Task: estimate the r2SCAN result for ε-Hf₃N₂.
Answer: ρ 13.50 g/cm^3, E_hull (compound itself excluded from the hull) -28 meV atom⁻¹, cohesive energy 7.34 eV per atom and electronic DOS g(EF) 0.251 per eV per atom

Q: What does r2SCAN+rVV10 give for rhombohedral YInTe₃ in R3m?
A: The ρ is 5.90 g/cm^3, the E_hull (compound itself excluded from the hull) is 83 meV atom⁻¹ and the cohesive energy is 3.87 eV per atom.

Task: estimate the r2SCAN result for double perovskite Sr₂ZnMoO₆ in I4/m.
Answer: E_form -2.59 eV per atom

Task: estimate the Boltzmann equation in r2SCAN, with Sn's mass set to 72.6 result for chalcopyrite zinc tin phosphide (temperature: 300, mass of: Sn, mass: 72.6).
Answer: r2SCAN Boltzmann-transport lattice thermal conductivity κ_lat at room temperature, averaged over x, y and z, with the mass of one element artificially changed 37.51 W m-1 K-1, r2SCAN Boltzmann-transport lattice thermal conductivity κl along the best-conducting direction at room temperature after mass substitution on one element 37.61 W m-1 K-1, lattice thermal conductivity along the least conductive direction at room temperature (BTE, r2SCAN, one element's atomic mass modified) 37.32 W m-1 K-1, κL,max/κL,min at room temperature (r²SCAN, BTE, mass of one element modified) 1.01, direction-averaged κL at room temperature without isotope scattering (r2SCAN phonon BTE, modified atomic mass for one element) 40.53 W m-1 K-1 and average frequency-normalised phonon broadening at room temperature from Boltzmann transport in r2SCAN with a modified mass for one element 0.71 %